Compound & Symmetry & Case & Theory & Result \\
\hline
PbTeSe$_{3}$ & P2$_{1}$/c & - & r2SCANh & net moment 0.0 μB per atom \\
ScNiZn(011) slab & Cmcm & spin-restricted & r2SCAN+rVV10 & surface energy 1.8 J/m² \\
GeSiO4 & P3121 & - & the study of doping limits (r2SCAN, against HSE06's band edges) & p-type doping limit above the valence-band top 0.85 eV; n-type doping limit below the conduction-band bottom 0.19 eV \\
Ca$_{2}$Ni$_{2}$Cu(011) slab & Immm & spin-restricted & r2SCAN meta-GGA & surface energy 1.0 J/m² \\
Lu11Y12PdO24(O2)12 & Cm & - & r2SCAN meta-GGA & density 7.15 g/cm³; energy above competing phases 58 meV/atom; cohesive energy 6.36 eV/atom \\
K$_{6}$PdSn$_{2}$(10$\bar{1}$1) slab & R$\bar{3}$m & - & r2SCAN meta-GGA & work function 1.9 eV \\
Nb3SbTe3 & P63/m & - & r2SCAN+rVV10 & density 7.25 g/cm³; energy above competing phases 8 meV/atom; cohesive energy 4.88 eV/atom; states at Fermi level 0.32 per eV per atom \\
Cu$_{2}$InAlSeS$_{3}$ & P1 & - & r2SCAN meta-GGA & energy of the cheapest swap of two unlike atoms 0.05 eV \\